1. Pb3S2Se (space group C2/m, monoclinic), (100) face, thickness t = 19.3 Å: PW91 (remark: doubtful: it includes the strain energy of another functional's geometry) surface energy 0.35 J/m2
2. Mg3Zn2O5 (space group I4/mmm), (110) surface, 4.3 Å film: rigid-ion Morse (force field) surface energy 1.05 J/m2
3. aluminium niobate (space group P2_1, monoclinic), (100) face, thickness t = 9.7 Å: r2SCAN surface energy 1.29 J/m2
4. AgAlSSe (space group Cc, monoclinic), (010) face, thickness t = 12.5 Å: PBE surface energy 0.34 J/m2